compound	symmetry	system	theory	remark	axial ¹⁸³W hyperfine coupling b (A∥ = a + 2b) [MHz]
ordered Hf0.5Zr0.5O2	Pc, No. 7	Mg-W pair (MgHf–WHf), polar orthorhombic phase, Hf and Zr in alternate (001) planes, charge -2, spin 1, about C1 symmetry, nucleus: W with 7 O at 2.02 to 2.29 Å, part of the defect and with the most spin	PBEsol on HSE06 geometries	transition-metal guests' couplings missed their lab check; the orbital term is left out, and may be large; the isotropic part lacks core polarization	9.23